Calculations on Au1 C1 O3 [Cmcm] with DFT (r2SCAN) yield a magnetic moment of 0.00 μB per atom.
Calculations on Sr2Mg7As6 [P-31m] with DFT (r2SCAN) yield a bulk modulus of 53 GPa.
With DFT (r2SCAN), we obtain for F12 In3 Li1 Tl2 [R$\bar{3}$m] a bulk modulus of 25 GPa.
Calculations on the (110) facet of Ag1 O4 S1 [C2/c] (on: cation) with DFT (r2SCAN) yield an adsorption energy of H2O on a metal or metalloid ion of -0.70 eV, an adsorption energy of NH3 on a metal or metalloid ion of -1.08 eV and an adsorption energy of H2O on a metal or metalloid ion less that of NH3 of 0.38 eV.
With DFT (r2SCAN), we obtain for Co1 Mn3 Si4 [R3] a formation energy of -0.34 eV per atom.
Calculations on C11 Ta5 Tm6 [R$\bar{3}$m] with DFT (r2SCAN) yield a formation energy of -0.68 eV per atom.
Calculations on AgAl23Sn12Te12 [P1] with HSEsol yield a volume of 29.5 Å³ per atom.
Calculations on ordered Ba$_{0.5}$Sr$_{0.5}$Bi$_{3}$ [Fm$\bar{3}$m] with r2SCAN+rVV10 yield a shear modulus of 16 GPa and a Young's modulus of 44 GPa.
Calculations on Ni1 Pd2 Ta1 [I4/mmm] with DFT-LDA yield a shear modulus of 108 GPa and a Young's modulus of 284 GPa.
Calculations on P2 Sn1 Zn1 [P$\bar{3}$m1] with DFT (PBEsol) yield a formation energy of -0.10 eV per atom. Experiment gives P2 Sn1 Zn1 (I-42d) a formation enthalpy of -86.6 kJ/mol.
Calculations on the (021) facet of Cs2 Ge2 O7 Si1 [C2/c] with r2SCAN+rVV10 yield a surface energy of 0.57 J/m².
Calculations on La3 Nb1 O7 [Cmcm] with DFT (r2SCAN) yield a formation energy of -3.58 eV per atom.
Calculations on Fe2 Rb2 Te4 Zn1 [Ibam] with r2SCAN+rVV10 yield a largest atomic moment of 3.34 μB, a magnetisation of 0.00 T and a lead of parallel spins over the best other order of -40.2 meV per magnetic atom.
Calculations on the (001) facet of Ir2 Sb1 Sn1 Ta1 Zr1 [P$\bar{4}$m2] with DFT (PBEsol) (remark: may be polar) yield a surface energy of 2.20 J/m².
With DFT (r2SCAN), we obtain for the (031) facet of Mo2 N8 Re4 V3 [Pmn2$_{1}$] a surface energy of 2.63 J/m².
Calculations on the (101) facet of Si2 Ta3 Ti1 [F222] with DFT (r2SCAN) yield a work function of 4.44 eV.
With HSEsol, we obtain for Ag16 Ca7 Pd1 Te16 [C2/m] a calculated band gap of 0.52 eV.
Calculations on Al2 O6 Sr1 Th1 [P4/mmm] with DD-RSH-CAM with spin-orbit coupling yield a calculated excess of the least direct gap over the band gap by DD-RSH-CAM of 0.10 eV.
With DFT (r2SCAN), we obtain for Cs16Rb8La8H4OF42 [P1] a volume of 24.4 Å³ per atom.
With r2SCAN+U, we obtain for Li2 Mn1 O4 Sn1 [P4$_{1}$22] a volume of 10.4 Å³ per atom.
Calculations on Hf2 Os4 Si1 Sn1 [P4/mmm] with DFT (r2SCAN) yield a volume of 15.8 Å³ per atom.
With DFT (r2SCAN), we obtain for the (110) facet of Fe1 Rh2 Zn1 [Fm$\bar{3}$m] a surface energy of 2.11 J/m².
With DFT (r2SCAN), we obtain for the (1-22) surface of LiCr4N5 [P-1] a surface energy of 1.22 J/m².
Calculations on spinel Y$_{2}$CdS$_{4}$ [Fd$\bar{3}$m] with DFT (r2SCAN) yield a calculated least direct gap of 1.57 eV.